First-principles data

ScCrO3 (Pnma) by GW (G0W0@r2SCAN) => calculated bandgap energy 3.56 eV
strontium nickel copper silicide SrNiCuSi (#186) by r²SCAN (remark: metallic, and in good metals electrons carry most of the heat) => electronic thermal conductivity from the Wiedemann–Franz law at room temperature 62 W m-1 K-1, bulk modulus divided by modulus of rigidity 2.07, longitudinal wave velocity 4.98 km s⁻¹, v_t 2.70 km s⁻¹, Debye velocity 3.01 km s⁻¹, Debye temperature θ_D 337 K, minimum lattice thermal conductivity κ_min 0.81 W m-1 K-1
cesium plutonium iridium oxide CsPuIrO₆ (#12) by r2SCAN+U => n(Cs 5p) per atom summed over filled states 5.9, centre of gravity of the occupied Cs 5p states with respect to the Fermi energy -7.50 eV, n(Pu 6d) per atom summed over filled states 1.5, centre of gravity of the occupied Pu 6d states with respect to the Fermi energy -4.22 eV, n(Pu 5f) per atom summed over filled states 4.8, centre of gravity of the occupied Pu 5f states with respect to the Fermi energy -2.02 eV
barium aluminum oxide Ba₂Al₆O₁₁ (#58) by r2SCAN shifted to the HSE06 gap => zero-frequency electronic refractive index 1.70, high-frequency dielectric constant 2.90, RI at 589 nm 1.72, Δn(λ → ∞) 0.018, birefringence at a wavelength of 589 nm 0.019, Abbe value 63
intermetallic Mg₃Pd₂AgIn₃ (#189) by r²SCAN => Im ε_inter at ħω = 0.5 eV 83, Im ε_inter at ħω = 0.75 eV 62, Im ε_inter at ħω = 1 eV 42, Im ε_inter at ħω = 1.25 eV 38, Im ε_inter at ħω = 1.5 eV 24, Im ε_inter at ħω = 2 eV 10
barium nickel iridium germanide BaNiIrGe₂ (#119) by r²SCAN => zz component of the Ba electric-field-gradient tensor in its principal axis system -9.97 ×10²¹ V/m², asymmetry parameter of the electric field gradient at Ba 0.00, Ba NQCC (absolute value) 56.9 MHz, highest ν_NQR(Ba) 28.4 MHz, zz component of the Ni electric-field-gradient tensor in its principal axis system -0.74 ×10²¹ V/m², asymmetry parameter of the electric field gradient at Ni 0.00
C₂₆H₂₈CoN₄O₁₂ (#2) by r2SCAN+rVV10 => elastic tensor component C24 8.4 GPa, elastic tensor component C25 -4.7 GPa, elastic tensor component C26 -0.7 GPa, elastic tensor component C34 14.9 GPa, elastic tensor component C35 4.5 GPa, elastic tensor component C36 -1.3 GPa
C₁₀H₂₀N₂O₂ (#2) by r2SCAN+rVV10 => average Bader charge of C 0.39 e, average Bader charge of H 0.06 e, average Bader charge of O -1.25 e, average Bader charge of N -1.33 e
La₄SbSe₂S (#74) by r2SCAN+rVV10 => average Bader charge of La 1.56 e, average Bader charge of Sb -1.69 e, average Bader charge of Se -1.50 e, average Bader charge of S -1.57 e
intermetallic Mg₄Cu (#87) by r²SCAN => ΔE_f -0.01 eV/atom
Pr3Al4Si6 (P-3m1) by r²SCAN (remark: metallic, and in good metals electrons carry most of the heat) => bulk modulus divided by modulus of rigidity 1.83, longitudinal wave velocity 5.77 km s⁻¹, v_t 3.25 km s⁻¹, Debye velocity 3.61 km s⁻¹, Debye temperature θ_D 389 K, minimum lattice thermal conductivity κ_min 0.89 W m-1 K-1
Tl2PaBr4Cl2 (C2/m) by HSE => calculated smallest valence-to-conduction band separation at the same k-point 2.80 eV
Ca₅Ge₂Sb₂ (#64) by r2SCAN+rVV10 => ΔE_f -0.94 eV/atom
CeOsSi (P4/nmm) by r²SCAN => density of states at the Fermi level 0.94 per eV per atom
strontium calcium silver chloride SrCaAg₂Cl₆ (#146) by r2SCAN+rVV10 => Ca NQCC (absolute value) 0.138 MHz, highest ν_NQR(Ca) 0.029 MHz
Bi3Te (Pmm2) by r2SCAN+rVV10 => partial DOS of Bi 6s states at E_F per eV and Bi atom 0.046, partial DOS of Bi 6p states at E_F per eV and Bi atom 0.78, partial DOS of Te 5s states at E_F per eV and Te atom 0.085, partial DOS of Te 5p states at E_F per eV and Te atom 0.28